Calculated properties

Formula  Space group  Case  Theory  Average DOS within approximately ±0.4 eV of the Fermi level [states/eV per atom]  Spin polarisation of the electronic states near the Fermi level [%]  Total spin magnetic moment of the cell [μB]  Largest local spin magnetic moment μ_spin [μB]
SrCo₂P₂  I4/mmm, No. 139  antimony dopant on a phosphorus site, 10% Sb  GGA-PBEsol  0.701  14.42  3.954  0.411